DFT results

* N on Si's site with added H near the interface of SiO2 on Si0.75Ge0.25(001) strained to Si, 3.8 Å into the Si0.75Ge0.25 from interface 1: DFT-r2SCAN (remark: one site in one model; one charge is only metastable; the passivant doesn't stay bonded at the defect; the same calculation in HSE06 missed its lab check) transition level above valence band of Si0.75Ge0.25 (0/-1) 0.82 eV